DFT results

1. cubic LiVRhTl in F-43m: r2SCAN meta-GGA theoretical direct band gap 0.700 eV
2. S in Pnnm, -1.5% biaxial strain in the (001) plane: GW (G₀W₀@r²SCAN) theoretical direct band gap 3.747 eV
3. triclinic C14H4S12 in P-1, +1.2% biaxial strain in the (010) plane: PET-OMat-S+D3(BJ) (machine-learned potential) strain-induced change in total energy 0.425 meV per atom, ⟨σ∥⟩ (tension positive) 0.176 GPa
4. rosiaite (lead metaantimonate), at 5 GPa: DFT (PBEsol) theoretical direct band gap 2.330 eV
5. tetragonal Cs2PtF5 in P4/mmm, on the lattice of Fr2PtF5: r2SCAN meta-GGA (remark: doubtful: the k-mesh, or the interpolation on it, may be too coarse) reflectance R at λ = 589 nm 2.838 %, 589 nm refractive index 0.718, optical constant k at λ = 589 nm 0.066
6. monoclinic Hg2Be3Se3Te2 in Cm: DFT (PBEsol) theoretical direct band gap 0.544 eV
7. rhombohedral CsClF6 in R-3m: DFT (PBEsol) (remark: without LO-TO splitting) highest Γ-point phonon frequency 608 cm⁻¹
8. monoclinic H8Mn3P2O12 in P2_1/c: r2SCAN meta-GGA (remark: not the ground state) average electron effective mass 0.46 m_0
9. In5AuSb6 in C222: WC density of states within about 0.4 eV of the Fermi energy 0.389 states/eV per atom
10. monoclinic C10H16N2O3S4 in C2/c: r²SCAN+D3(BJ) formation energy from the elements -0.21 eV/atom
11. rhombohedral GaSiP in R3m: DFT (PBEsol) bulk modulus K 86 GPa
12. tetragonal FePb4 in P4/mcc: rVV10 spin polarisation near the Fermi level -22.33 %, largest single-site spin moment (m_max) 2.300 μ_B
13. rhombohedral LaFCl2 in R3m: HSE06+D3 average electron effective mass 1.26 m_0
14. orthorhombic V2Pd3Pt3 in Pmmm: HSE06 hybrid DFT density of states within about 0.2 eV of the Fermi energy 0.427 states/eV per atom, spin polarisation near the Fermi level 29.62 %, largest single-site spin moment (m_max) 1.628 μ_B
15. rhombohedral K2PbMo2O8 in R-3m, on the lattice of Tl2PbMo2O8: OFR2 (remark: doubtful) average electron effective mass 1.61 m_0
16. monoclinic Mg3Cd2HgTe6 in Cm, +3% uniaxial strain along [100], other dimensions held: r2SCAN meta-GGA average electron effective mass 0.14 m_0